Computed values

aluminium nitride, Mo at the Al position (MoAl), charge +2, spin 1/2, about Cs symmetry, nucleus: Al with 4 N at 1.85 to 1.95 Å, 3.17 Å from the atom with the most spin, mean of 2 alike
functional: DD-PBE0 on HSE06 geometries
quadrupole coupling eQVzz/h of ²⁷Al: 8.40 MHz
net spin on the atom (in its Voronoi cell): 0.006 electrons

α-Al2O3 in R-3c, Cl on O's site next to Y on Al's site, charge 0, spin 1/2, about C1 symmetry, nucleus: Al with 5 O at 1.78 to 2.03 Å and 1 Cl at 2.12 Å, 4.15 Å from the atom with the most spin
functional: PBEsol on HSE06 geometries
remark: this charge is never the stable one
quadrupole coupling eQVzz/h of ²⁷Al: -5.87 MHz
net spin on the atom (in its Voronoi cell): 0.028 electrons

zircon-type hafnium(IV) silicate, Al at the Si position paired with Ti at the Hf position (AlSi–TiHf), charge 0, spin 1/2, about Cs symmetry, nucleus: Al with 4 O at 1.70 to 1.83 Å, part of the defect, 1.83 Å from the atom with the most spin
functional: PBEsol on HSE06 geometries
remark: the sign means little, as η is near 1
quadrupole coupling eQVzz/h of ²⁷Al: 10.9 MHz

cubic yttrium sesquioxide, Al at the Y position (AlY), charge +2, spin 1, on the Y site with 6 O at a mean 2.28 Å, about C2 symmetry, nucleus: Al with 4 O at 1.82 to 1.86 Å, part of the defect, 2.89 Å from the atom with the most spin
functional: DD-PBE0 on HSE06 geometries
quadrupole coupling eQVzz/h of ²⁷Al: -1.99 MHz
net spin on the atom (in its Voronoi cell): -0.011 electrons